DFT results

At the HSE06 + spin-orbit coupling level, hole carriers in Sc3TlC (space group Pm-3m, #221) shows a S (900 K, doping 1e+18 cm⁻³) of 10 μV K⁻¹, a S (900 K, doping 1e+19 cm⁻³) of 14 μV K⁻¹, a S (900 K, doping 1e+20 cm⁻³) of 48 μV K⁻¹ and a S (900 K, doping 1e+21 cm⁻³) of 100 μV K⁻¹.

At the HSE06 + spin-orbit coupling level, electron carriers in LaAgO2 (space group P6_3/mmc, #194) shows a S (900 K, doping 1e+18 cm⁻³) of -728 μV K⁻¹, a S (900 K, doping 1e+19 cm⁻³) of -530 μV K⁻¹, a S (900 K, doping 1e+20 cm⁻³) of -333 μV K⁻¹ and a S (900 K, doping 1e+21 cm⁻³) of -150 μV K⁻¹.